Computed values

Compound & System & Theory & Remark & ¹⁷O QCC (C_Q) [MHz] \\
\hline
amorphous InGaZnO4 (cooled at 3 K/ps) & O atom (bonded to 2 In and 2 Ga; 2.75 Å from the defect) at an O vacancy holding one H (charge +1; as H on metal; the missing O was bonded to 3 In and 1 Zn; nearest metals Zn at 2.0 Å, In at 2.0 Å, In at 2.7 Å, In at 3.1 Å and Ga at 3.3 Å) & HSE06 on r2SCAN geometries & such values missed their lab check; a learned potential made the glass & -1.49 \\